Simulation summary

At the r2SCAN+rVV10 level, the etch step (*Ge)2(*GeH)Si(OH) + HBr(g) → (*Ge)2(*GeH)SiBr + H2O(g) (HBr replacing OH) on Si0.5Ge0.5(100), with OH on each dimer's Si and H on its Ge, on alternate sides of the row (at the Si that starts bonded to O at 1.66, Ge at 2.39, Ge at 2.39 and Ge at 2.46 Å, whose 1.66 Å bond breaks, 1.22 nm² cell) (remark: one random arrangement of the alloy) shows a newly formed Si–Br bond distance in the product state of 2.25 Å.
At the r2SCAN+rVV10 level, the etch step (*O)3SiF + HBr(g) → (*O)2SiBrF + *OH (HBr breaking the Si-O back bond) on α-cristobalite SiO2(101) slab terminated by 4.9 single Si–OH groups per nm² of surface (supercell cross-section 1.63 nm²) shows a newly formed Si–Br bond distance in the product state of 2.26 Å and a newly formed O–H bond distance in the product state of 0.97 Å.
According to r2SCAN+rVV10, the reaction Si-H* + TiBr4 → Si-Br* + TiHBr3 on H-terminated Si(100)-(2×1), one H per surface dimer atom (simulation cell cross-section 1.18 nm²) has a newly formed Si-Br bond length in the product of 2.25 Å.
According to r2SCAN+rVV10, the etch step (*C)3Si(OH) + HBr(g) → (*C)3SiBr + H2O(g) (HBr replacing OH) on (0001)-oriented 4H-SiC whose topmost Si atoms each carry one OH (supercell cross-section 0.98 nm²) (remark: on the hexagonally stacked one of this polytype's two terraces) has a newly formed Si–Br bond distance in the product state of 2.27 Å.